DFT results

bare monoclinic-phase ZrO2 (-111) substrate, surface Zr atom (bonded to 6 O, and to N of the adsorbate; 0.9 Å below the adsorbate-free surface's top heavy atom; one of 3 alike) beside the adsorbed product of the step Hf(NMe2)4 → Hf(NMe2)3* + NMe2*, at a coverage of 0.75/nm² | r2SCAN ΔSCF on r2SCAN+rVV10 geometries (remark: its lab check passed, but had no case like this; its calibration, in a metal, may not carry over; the product may have lower forms; less sure for a transition metal in a compound) | Zr 3d5/2 binding energy (referenced to the vacuum level of the adsorbate-free surface, calibrated to one measured line): 186.59 eV